First-principles data

Compound; Symmetry; System; Method; Calculated band gap [eV]
barium metaphosphate; P-31m, #162; -; SCAN+rVV10; 5.45
SiC2N4; Pn-3m, #224; external pressure of 4 GPa; r2SCAN; 4.89
ScGe2SbSeS4; Cm, #8; -; HSE12+SOC; 1.81
Al2TeSe4; I4/m, #87; under uniaxial strain of -1% in the [110] direction; HSE06; 2.24
PtCoWTi; Pmmm, #47; -; HSE06; 0.00
nickel(II) metaphosphate; C2/m, #12; -; LC-ωPBE; 10.93
Ca2Sb; P4/nmm, #129; in the Y2Sb lattice; r2SCAN; 0.00
monoclinic zirconium(IV) molybdate; C2/c, #15; under uniaxial strain of -2.4% in the [010] direction; B1WC; 4.29
Cd2Cs2BrCl5; Cm, #8; in the Cs2Pb2BrCl5 lattice; r2SCANh+SOC; 3.70
PtSrAs2; P2/m, #10; -; HISS; 0.00
BaWS4; I41/a; -; DSH; 2.91
FeYSi; P4/nmm, #129; -; OFR2; 0.00